Compound & Space group & System & Theory & Remark & Result \\
\hline
a-HfO2 with OH at 6.7 per 100 Å² & - & recoil ejection of Hf(OH) from the surface, 1.19 nm² cell, 0 K, one simulation of a 21.96 eV kick along the outward normal to the whole Hf(OH) unit, which is anchored by 5 Hf-O bonds and whose Hf sits 3.64 Å below the top atom & r2SCAN molecular dynamics & may be off, as the trajectory didn't conserve energy well; a learned potential made the glass & rise in potential energy 11.8 fs into the simulation 1.79 eV; rise in potential energy 23.8 fs into the simulation 4.44 eV; rise in potential energy 35.8 fs into the simulation 6.25 eV; rise in potential energy 50.8 fs into the simulation 8.01 eV; rise in potential energy 65.8 fs into the simulation 9.66 eV; rise in potential energy 83.31 fs into the simulation 10.74 eV \\
ordered Hf0.5Zr0.5O2 & #7 & N replacing O next to Sc replacing Hf, polar orthorhombic phase, Hf and Zr in alternate (001) planes, charge +3, spin 1/2, on the O site with 2 Hf and 1 Zr at a mean 2.11 Å, about C1 symmetry, nucleus: O with 1 N at 1.34 Å, 1 Sc at 2.14 Å, 1 Zr at 2.37 Å and 1 Hf at 2.85 Å, 1.34 Å from the atom with the most spin & r2SCAN on HSE06 geometries & - & CQ(¹⁷O) -12.0 MHz; Voronoi spin population of the atom 0.190 electrons \\
Ge & - & substitutional Bi atom next to a lattice vacancy, at the measured lattice, charge 0, spin 1/2, about Cs symmetry, nucleus: Ge with 3 Ge at 2.46 to 2.49 Å, 3.59 Å from the atom with the most spin & HSE06 hybrid DFT & probably depends on the cell's size; sensitive to the k-mesh; rough, as it's sensitive to the k-mesh; the isotropic part lacks core polarization & smallest-magnitude principal value of the ⁷³Ge hyperfine tensor 8.10 MHz; germanium-73 hyperfine tensor eigenvalue with the middle absolute value 8.39 MHz; ⁷³Ge A-tensor eigenvalue of largest magnitude 14.5 MHz \\
the reaction RuCl4* + AlCl2* → AlCl3* + RuCl3* on Al/Ru-terminated RuAl(110) & - & - & optB88-vdW//rev-vdW-DF2 & the same calculation in rev-vdW-DF2 missed its lab check; close to its periodic image, so may depend on the cell's size; the saddle is only one stage's, and another may be higher; DFT didn't follow the whole path & barrier height from the separately adsorbed reactants 0.74 eV \\